Formula; Symmetry; Method; Calculated band gap [eV]
AlCaGe; P-6m2; PBE; 0.00